First-principles data

DFT (r2SCAN) predicts that the (0001) surface plane of SrCu₂Si (R3̄m, no. 166) (outermost layer Sr, subsurface Cu) has an E_vac − E_F of 3.1 eV.

r2SCAN+U gives a neutral Fe vacancy in double perovskite Ca2FeWO6 (P21/c) (Fe-rich) an energy of formation of 1.6 eV.

DFT (r2SCAN) gives a random substitutional alloy of Sn₀.₉₂₉S₀.₀₇₁O₂ (P4₂/mnm, no. 136) an enthalpy of formation of -1.7 eV per atom.

r2SCAN+U predicts that the (01-12) surface of AgCoF3 (R-3c) (ending in AgF over F and, on the other side, ending in F over Co) has an average surface energy of 0.58 J/m² and an average isotropic surface stress (positive = tensile) of 0.6 N/m.